crystal & space group & case & theory & remark & result \\
\hline
Y3Pd(PO4)4 & #1 & - & r²SCAN & - & energy of formation -2.78 eV per atom \\
Ta2Nb5 & #139 & - & r2SCAN+rVV10 & - & bulk modulus 187 GPa \\
Bi2Sn2Te5 & #164 & - & r²SCAN & - & electronic permittivity by r2SCAN 33.20 \\
rock salt CaO & - & interstitial sodium & the study of a defect (r2SCAN, against HSE06's band edges) & - & defect's formation energy in mid-gap, under the growth that favours it 3.01 eV; interstitial's formation energy in mid-gap, from its element 3.01 eV \\
SrRuGe & #129 & - & r2SCAN+rVV10 & - & volume 22.8 Å³ per atom \\
Ag2BeSnTe4 & #121 & (101) facet & r2SCAN+rVV10 & perhaps lowered by a distortion & surface energy 0.42 J/m² \\
PdCu5 & #65 & - & r²SCAN & - & calculated band gap 0.00 eV \\
ordered CdTe0.75Se0.25 & #25 & - & r2SCAN+rVV10 & - & density 5.74 g/cm³; energy above competing phases 8 meV/atom; cohesive energy 2.50 eV/atom \\
RuAl15Bi8As8 & C2 & - & r2SCAN+rVV10 & - & density 5.40 g/cm³; energy above competing phases 200 meV/atom; cohesive energy 3.54 eV/atom \\
melilite-type Y2Be2GeO7 & - & - & r²SCAN & - & calculated least direct gap 5.39 eV \\
U3Zr5N8 & #166 & - & r²SCAN & - & bulk modulus 237 GPa \\
SbO(PO4) & #15 & - & r2SCAN+rVV10 & - & shear modulus 51 GPa; Young's modulus 131 GPa \\
μ-Nb6Co7 & #166 & - & PBEsol & - & energy of formation -0.21 eV per atom \\
Y4O4S3 & #38 & - & HSE06 & - & calculated band gap 3.09 eV \\
Li2AgSn2 & #141 & (001) facet & r²SCAN & - & work function 4.08 eV \\
Ba5Sn3 & #140 & (112) facet & r²SCAN & - & surface energy 0.45 J/m² \\